1. VRh in P2/m, No. 10: PET-OMat-S (machine-learned potential) shear modulus (Hill average) 90.04 GPa, Young's modulus (Hill average) 237.5 GPa, Poisson's ratio (Hill average) 0.319, longitudinal speed of sound in a polycrystal 6.023 km/s, transverse speed of sound in a polycrystal 3.106 km/s, elastic Debye temperature 432.9 K
2. Mg2Rh6C in Fm-3m, (111) surface, 4.5 Å film: HSE06 hybrid DFT density of states within about 0.2 eV of the Fermi level 0.686 states/eV per atom
3. Zr<sub>2</sub>Ti<sub>2</sub>C<sub>3</sub> in C2/m, No. 12: GGA-PBEsol density of states within about 0.2 eV of the Fermi level 0.436 states/eV per atom
4. HgTeSe<sub>2</sub>, 2D slab: HSE06 hybrid DFT electron affinity 3.71 eV
5. scheelite RbReO<sub>4</sub>: HSE06 hybrid DFT lattice constant a 5.965 Å, lattice constant c 13.29 Å, density 4.716 g/cm³, mean distance to the nearest neighbour 1.930 Å, shortest distance between two atoms 1.720 Å [measured: a = 5.805, c = 13.17 Å (scheelite type), density 4.99 g/cm³ (H0_4)]
6. ScCuSnS3 in Cmc21: r²SCAN+SOC calculated band gap 1.34 eV
7. Mn<sub>11</sub>FePt<sub>4</sub>Pd<sub>2</sub>Ni<sub>2</sub> in I4mm, No. 107: PET-OMat-S (machine-learned potential) (remark: doubtful: it relaxed to a cell whose proportions differ from the given one's by over 8%) shear modulus (Hill average) 44.83 GPa, Young's modulus (Hill average) 120.6 GPa, highest zone-centre vibration of the computed cell 252.0 cm⁻¹, energy of mixing from Fe6Pt2PdNi and Mn6Pt2PdNi in the P4mm structure -3.765 meV/atom, Poisson's ratio (Hill average) 0.345, longitudinal speed of sound in a polycrystal 4.234 km/s
8. Mn5Fe2Ni3 in P4/mmm: r2SCAN meta-GGA (remark: doubtful: it relaxed to a cell whose proportions differ from the given one's by over 8%) elastic constant C13 119.3 GPa, elastic constant C33 147.4 GPa, elastic constant C44 140.8 GPa, largest spin moment on one atom 3.754 μB, Poisson's ratio (Hill average) 0.261